DFT results

## GaP (space group F-43m, #216), substitutional Si on the P site at the P core of a Lomer dislocation, Burgers vector 1/2⟨110⟩, line along ⟨110⟩, glide plane (001), core structure: 5/7 ring, one defect per 15.4 Å of line
r2SCAN results
remark: the crystal between the cell's cores is strongly sheared
distance between Si and its closest neighboring atom at the core, charge -1: 2.29 Å
Loewdin partial charge of the silicon atom at the dislocation core, for overall defect charge -1: 0.04 e
lowest-energy site to core center distance (q = -1): 1.5 Å
ΔV/V (Voronoi) of its most favorable site in the clean core (q = -1): 0.9 %